{"formula": "anti-ThCr2Si2-type Gd₂BiO₂", "case": "dilute solid solution of silicon", "xc": "r2SCAN", "remark": "it replaces Bi; with a chemical potential of -1.4 eV for the replaced atom", "heat of solution from its element [eV]": 0.28}
{"formula": "Sr₂CoScAsO₃", "sg": "P4/nmm", "case": "dilute solid solution of magnesium", "xc": "r2SCAN", "remark": "it replaces Sc; with a chemical potential of -4.69 eV for the replaced atom", "heat of solution from its element [eV]": -2.35}
{"formula": "WC-type NbN", "case": "dilute La incorporated on the Nb sublattice (La(Nb))", "xc": "r2SCAN", "remark": "with a chemical potential of -1.63 eV for the replaced atom", "heat of solution from its element [eV]": 2.40}
{"formula": "Zr₃Te", "sg": "I4̄", "case": "dilute solid solution of copper", "xc": "r2SCAN", "remark": "it replaces Te; with a chemical potential of -2.31 eV for the replaced atom", "heat of solution from its element [eV]": -0.29}
{"formula": "L21 Co₂FeAl", "case": "dilute solid solution of arsenic", "xc": "r2SCAN", "remark": "it replaces Al; with a chemical potential of -1.12 eV for the replaced atom", "heat of solution from its element [eV]": -0.55}
{"formula": "Cr₂B", "sg": "I4/mcm", "case": "dilute solid solution of silicon", "xc": "r2SCAN", "remark": "it replaces Cr; with a chemical potential of 0.0 eV for the replaced atom", "heat of solution from its element [eV]": 0.06}
{"formula": "CoRu₃", "sg": "P6̄m2", "case": "dilute solid solution of manganese", "xc": "r2SCAN", "remark": "it replaces Co; with a chemical potential of 0.0 eV for the replaced atom", "heat of solution from its element [eV]": -0.46}
{"formula": "MgPd2Sb", "sg": "Fm-3m", "case": "dilute Mn solute", "xc": "r2SCAN", "remark": "it replaces Mg; with a chemical potential of -1.15 eV for the replaced atom", "heat of solution from its element [eV]": -0.53}